Simulation summary

gaseous V(SH), name: (sulfanyl)vanadium by ωB97X-D3(BJ) => net Hirshfeld charge on the V atom 0.25 e, Hirshfeld charge on the SH ligand -0.25 e, V Hirshfeld spin population 3.96, Hirshfeld spin population on the sulfanyl ligand 0.04
monoclinic HfO2, Si_Hf-V_O, charge +1, spin 1/2, on the O site with 3 Hf at a mean 2.08 Å, about C1 symmetry, nucleus: Hf with 7 O at 2.02 to 2.36 Å, 3.46 Å from the atom with the most spin by HSE06 (remark: this charge is never the stable one) => N↑ − N↓ in the atom's Voronoi cell 0.003 electrons, d contribution to the site's PAW-sphere spin magnetisation 0.002 electrons
α-quartz O2Si, Cu_i, charge +2, spin 1/2, about C1 symmetry, nucleus: O with 2 Si at 1.68 to 1.69 Å and 1 Cu at 1.89 Å, 1.89 Å from the atom with the most spin, mean of 2 alike by HSE06 => oxygen-17 hyperfine interaction tensor eigenvalue closest to zero -18.5 MHz, principal component of A(¹⁷O) with the second-largest magnitude -18.6 MHz, ¹⁷O principal hyperfine coupling constant (largest in magnitude) -51.0 MHz, core spin-polarisation contribution to A_iso(¹⁷O) 7.63 MHz
Ce-doped antipolar orthorhombic Pbca HfO2 with 6.25% of the cation sites occupied by Ce, epitaxially strained to the (001) plane of the polar phase at -2% biaxial strain, in its own lowest-energy orientation, single Hf30Ce2O64 SQS by r²SCAN+rVV10 => mean qB(Ce) 2.41 e, mean qB(Hf) 2.73 e, mean qB(O) -1.35 e